Computed values

HSE06, on the structure from r2SCAN, of the electrons alone, at long wavelengths run on orthorhombic Ga2O4Sn in Ama2 finished: birefringence Δn calculated with HSE06 = 0.078, n (HSE06) = 1.934
HSE06, on the structure from r2SCAN+rVV10, of the electrons alone, at long wavelengths run on monoclinic O5Sn2W in P21/c finished: birefringence Δn calculated with HSE06 = 0.237, n (HSE06) = 2.253